Within r2SCAN meta-GGA, Ti₄FeSi [P4/mcc] is found to have a Drude plasma frequency of 1.63 eV, a Fermi-surface rms average of v_F of 1.59 ×10⁵ m/s, a resistivity–mean free path product (ρλ) of 33.2 ×10⁻¹⁶ Ω m², a smallest principal plasma frequency of 1.23 eV, a largest intraband plasma frequency of 2.22 eV and a product of resistivity and electron mean free path along the most favourable axis of 21.1 ×10⁻¹⁶ Ω m².
Within r2SCAN meta-GGA, Ti3CuGa3 [C2/m] is found to have a stiffness coefficient c11 of 198 GPa, a stiffness coefficient c12 of 92.4 GPa, a stiffness coefficient c13 of 90.4 GPa, a stiffness coefficient c22 of 153 GPa, a stiffness coefficient c23 of 107 GPa and a stiffness coefficient c33 of 208 GPa.
Co₂AuAl₃ [P4/mmm] was studied in r2SCAN meta-GGA, where its bare conduction-electron plasma energy E_p equals 6.14 eV, its lowest principal unscreened plasma frequency equals 5.45 eV, its lowest plasmon frequency equals 19.00 eV, its opaque-surface solar absorptance α_sol equals 43 %, its luminous transmittance T_lum for a 10 nm thin film equals 33 % and its energy width ΔE of the hyperbolic window equals 0.00 eV.
Within r2SCAN meta-GGA, Cr₅B₆ [Cmmm] is found to have a ρλ figure of merit along the worst transport axis of 22.9 ×10⁻¹⁶ Ω m².